[r2SCAN+rVV10] α-cristobalite SiO2(101) with 4.9 single silanols per nm², reaction O-InMe(dmp)* + H2O → O-In(OH)(dmp)* + CH4 (co-reactant's ligand exchange; following O-H* + InMe2(dmp) → O-InMe(dmp)* + CH4; the grafted In is bonded to one O of the surface; dmp = 3-dimethylaminopropyl), 1.63 nm² cell (remark: not checked against measurements): binding energy of the reactant to the surface (negative if bound) = -0.75 eV, E(separated products) − E(separated reactants) = -0.75 eV, ΔE_rxn (separated reactants → separated products, best site found) = -0.99 eV, ΔE_rxn from separated reactants to products still adsorbed on the surface = -0.92 eV, energy change on desorption of the product molecule (adsorbed → gas) = 0.17 eV
[r2SCAN+rVV10] Ge(111), with one H on each top Ge atom, etch step (*Ge)2GeI2 + I(g) → (*Ge)GeI3 + *Ge• (I• breaking the Ge-Ge back bond; once the site has reacted with 1 HI), 1.25 nm² cell (remark: not checked against measurements; without the halogen atom's spin-orbit coupling): adsorption energy E_ads prior to reaction, with negative values for exothermic adsorption = -0.69 eV, reaction energy relative to the separated reactants, at the most favorable site found = -0.71 eV
[HSE06-D3(BJ)//r2SCAN+rVV10 with a ωB97M-V cluster correction] (110) surface of silicon with every outermost atom terminated by a single hydrogen atom, etch step (*Si)(*SiH)2SiI + HI(g) → (*SiH)2SiI2 + *SiH (HI breaking the Si-Si back bond), in-plane cell area of 1.25 nm² (remark: not checked against measurements): adsorption energy ΔE_ads of the unreacted species (more negative = more strongly bound) = -0.22 eV, reaction energy from separated reactants to product = -0.39 eV
[RPBE//r2SCAN+rVV10] β-Si₃N₄(0001) with respective NH₂ and NH surface densities of 6.0 and 6.0 nm⁻², reaction N-H* + SiBr4 → N-SiBr3* + HBr (first ligand exchange), simulation cell of area 1.50 nm² (remark: not checked against measurements): binding energy of the reactant to the surface (negative if bound) = 0.27 eV, E(separated products) − E(separated reactants) = 0.41 eV, ΔE_rxn from separated reactants to products still adsorbed on the surface = 1.29 eV